Q: What does CCSD(T)//ωB97X-D3(BJ) give for the gas-phase dissociative electron attachment e⁻ + InMe(OiPr) → InMe + OiPr⁻ (remark: not checked against measurements)?
A: The thermodynamic energy threshold E_thr at 0 K is 0.14 eV.

Task: estimate the r2SCAN+rVV10 result for wurtzite AlN with 8.33% Zn and 8.33% Zr on the cation sublattice ((0001) film at +2% biaxial strain, one quasi-random Al40Zn4Zr4N48 cell, single domain).
Answer: piezoelectric tensor component e33 at fixed internal coordinates -0.42 C m⁻², internal-strain part of the piezoelectric stress constant e33 2.65 C m⁻² and elastic stiffness coefficient C33, clamped-ion contribution 404 GPa

Task: estimate the transition-state theory on rev-vdW-DF2//r2SCAN+rVV10 result for the reaction HfCl4 → HfCl3* + Cl* at a full inhibitor layer of 1,2-ethanedithiol (bound by ethanedithiol → C2H4* + 2 S* + H2; 2.0 per nm²), less one molecule per cell, on clean W(110) surface (1.48 nm² cell, gas at 10 Pa) (remark: not checked against measurements; from a constrained structure, not a true saddle; the inhibitors move aside, over an unknown barrier; the product can fall back, so it assumes a further step that takes 1 s; with estimated vibrations).
Answer: log10 of the site-normalised net rate (s⁻¹) at 150 °C, parallel reactions not considered -2.2, log10 of the site-normalised net rate (s⁻¹) at 250 °C, parallel reactions not considered -1.7 and log10 of the site-normalised net rate (s⁻¹) at 350 °C, parallel reactions not considered -1.4

Task: estimate the CCSD(T)//ωB97X-D3(BJ) result for the gas-phase ion-pair formation e⁻ + GaH(NMe3) → GaH⁻ + NMe3⁺ + e⁻ (remark: not checked against measurements).
Answer: thermodynamic energy threshold E_thr at 0 K 8.33 eV

Task: estimate the B2GP-PLYP-D3(BJ)//ωB97X-D3(BJ) result for the gas-phase dissociative ionization e⁻ + Mo(EtCp)(CO) → Mo(EtCp)⁺ (rearranged) + CO + 2 e⁻ (remark: not checked against measurements; spin-contaminated).
Answer: thermodynamic energy threshold E_thr at 0 K 8.01 eV

Task: estimate the transition-state theory on r2SCAN+rVV10 result for the reaction O-MoCl4* + NH3 → O-MoCl3(NH2)* + HCl (co-reactant's ligand exchange; following O-H* + MoCl5 → O-MoCl4* + HCl; the grafted Mo is bonded to one O of the surface) on α-cristobalite SiO2(101) with 4.9 single silanols per nm² (1.63 nm² cell) (remark: this method missed its lab check on barriers; the products lie above the transition state).
Answer: base-10 logarithm of the per-site rate (s⁻¹, per free site) of barrier crossing from the gas at 1 Torr and 400 °C 2.7, log10 k (s⁻¹) for barrier crossing from the adsorbed state, 100 °C -5.2, log10 k (s⁻¹) for barrier crossing from the adsorbed state, 200 °C -1.1, log10 k (s⁻¹) for barrier crossing from the adsorbed state, 300 °C 1.5 and log10 k (s⁻¹) for barrier crossing from the adsorbed state, 400 °C 3.4

Q: What does r2SCAN on r2SCAN+rVV10 geometries give for 2H-MoSe2:Br (P63/mmc, 6.25% Se-site substitution, [Br] = 2.0×10²¹ cm⁻³) (bulk layered crystal, periodic array of neutral dopants, at the undoped r2SCAN+rVV10 lattice, no spin-orbit coupling) (remark: not checked against measurements)?
A: The spin magnetic moment per dopant atom is 0.74 μB, the local magnetic moment of Br is 0.03 μB and the magnetic moment μNN on the neighbors of Br is 0.77 μB.

Task: estimate the ωB97M-V//ωB97X-D3(BJ) result for gaseous Ru(OAc)3⁻ (anion of: tris(acetato)ruthenium).
Answer: spin multiplicity of the lowest electronic state 1

Q: What does rev-vdW-DF2//r2SCAN+rVV10 give for the reaction La(C2H5)* + F* + Zn(C2H5)2(g) → La(C2H5)2* + ZnF(C2H5)(g) at a top La atom (originally bonded to 9 F) on LaF3 (0001) surface (1.33 nm² cell) (remark: not checked against measurements; a state may be metastable)?
A: The ΔE of ligand uptake is 1.76 eV.

Q: What does DD-PBE0 on HSE06 geometries give for a defect pair of substitutional Si on the Ga site and an In-site vacancy (Si_Ga–V_In) in monoclinic GaInO4Zn in P2/m (Ga and Zn ordered in rows, charge -1, spin 1/2, on the In site with 6 O at a mean 2.19 Å, about C1 symmetry, nucleus: Zn with 5 O at 1.96 to 2.18 Å, 2.02 Å from the atom with the most spin)?
A: The ⁶⁷Zn electric quadrupole coupling e²qQ/h is 7.05 MHz and the N↑ − N↓ in the atom's Voronoi cell is 0.006 electrons.

Q: What does DFT (PBEsol) give for randomly distributed Ta vacancies in trigonal NTa2 in P-3m1 (12.1 per 100 lattice sites, or 18% of the Ta sites)?
A: The RMS atomic displacement from lattice sites is 0.15 Å and the largest principal strain against the perfect crystal at equal volume (in any cell, uncertain by up to 2 points) is 1.6 %.

Q: What does r2SCAN+rVV10 give for the reaction HfCl4 → HfCl3* + Cl* (dissociative adsorption) on Co(0001) clean surface (0.84 nm² cell) (remark: not checked against measurements)?
A: The reactant adsorption energy (negative if bound) is -2.19 eV and the reaction energy relative to the separated reactants is -2.23 eV.